crystal	system	functional	Wiberg bond index of the Ga–P bond to the leaving group	IAO net charge q(Ga) of the central atom [e]	charge of the departing P atom in the intrinsic atomic orbital basis [e]
GaP model cluster Ga(OH)2(H2O)-PH2 at the third transition state of its gallium–phosphorus bond cleavage by H3PO4 in aqueous medium	1 further explicit water, etchant at 1 mol/L, a path on which the metal first binds the new group; at this point: Ga-P breaks	ωB97M-V/SMD//B3LYP-D4	0.17	1.34	0.11
INT1 of H2O2 oxidation of the Ga-P bond in the GaP cluster model GaCl2(H2O)-PH2 in water	3 further explicit waters, etchant at 1 mol/L, multistep oxidation; at this point: with the bond whole and no new group other than water on the metal	ωB97M-V/SMD//B3LYP-D4	0.48	0.91	0.24
TS2 of Ga–P bond oxidation by H2O2(aq), Ga(OH)2(H2O)–PH2 model cluster of GaP	2 further explicit waters, etchant at 1 mol/L, multistep oxidation; at this point: 2 H transfers	ωB97M-V/SMD//B3LYP-D4	0.76	1.15	-0.01